Simulation summary

compound	symmetry	functional	result
LaPdCuAs2	I-4m2	r2SCAN meta-GGA	minimum copper–arsenic bond distance d_min 2.51 Å; minimum palladium–arsenic bond distance d_min 2.51 Å; minimum lanthanum–arsenic bond distance d_min 3.25 Å
CdUTiO6	P-31c	r2SCAN meta-GGA	minimum titanium–oxygen bond distance d_min 1.96 Å; minimum uranium–oxygen bond distance d_min 2.08 Å; minimum cadmium–oxygen bond distance d_min 2.34 Å
Sn2K3Br7	I4/mmm	r²SCAN+rVV10	minimum tin–bromine bond distance d_min 2.83 Å; minimum potassium–bromine bond distance d_min 3.17 Å
AuNa2Sb2	C2/m	r²SCAN+rVV10	minimum gold–antimony bond distance d_min 2.71 Å; minimum sodium–antimony bond distance d_min 3.20 Å
NbI2Cl5	I4mm	r²SCAN+rVV10	minimum niobium–chlorine bond distance d_min 2.24 Å; distance between nearest iodine atoms 2.90 Å
PbRhCe	P-62m	r2SCAN meta-GGA	minimum rhodium–lead bond distance d_min 2.83 Å; minimum cerium–rhodium bond distance d_min 3.08 Å
ordered Rb2.5Na0.5As	P63/mmc	r²SCAN+rVV10	minimum sodium–arsenic bond distance d_min 2.74 Å; minimum rubidium–arsenic bond distance d_min 3.51 Å; minimum rubidium–sodium bond distance d_min 3.51 Å
Pd2Hf2Mg	P4/mbm	r2SCAN meta-GGA	minimum hafnium–palladium bond distance d_min 2.74 Å; minimum magnesium–palladium bond distance d_min 2.98 Å